Hf$_{2}$PbC MAX phase was studied in r²SCAN, where its net spin moment equals 0.00 μB/atom.

Within r²SCAN+rVV10, CaIn$_{2}$P$_{2}$ (space group P6$_{3}$/mmc, no. 194) is found to have a theoretical density of 4.49 g/cm^3, a decomposition energy (negative if stable) of -68 meV atom⁻¹ and an energy of cohesion of 3.69 eV/atom.

CuFe$_{2}$V$_{3}$O$_{12}$ (space group P$\bar{1}$, no. 2) was studied in r²SCAN+U, where its calculated min. direct gap equals 0.85 eV.

Within r²SCAN+U, KV$_{3}$O$_{7}$ (space group Pmmn, no. 59) is found to have a maximum local moment m$_{max}$ of 0.67 μB, a μ$_{0M}$ of 0.00 T and an energetic preference for ferromagnetism over the lowest-lying alternative ordering of -1.4 meV per magnetic atom.